Calculations on adsorbed Si2Cl6 on hydroxylated bixbyite-type In2O3(111), 3.4 bridging OH/nm² (coverage 0.56 per nm², intact) with r²SCAN+rVV10 (remark: at best metastable, as a reacted form is lower in r2SCAN+rVV10; a bond of the surface opens) yield a shortest bond from adsorbate Cl to surface In of 2.58 Å, a shortest bond from adsorbate Si to surface O of 1.62 Å, a shortest hydrogen bond (O-H···Cl, from the surface's H to the acceptor) of 1.99 Å, a largest change in Si-Cl bond length on adsorption of 0.323 Å and a largest change in Si-Si bond length on adsorption of 0.030 Å.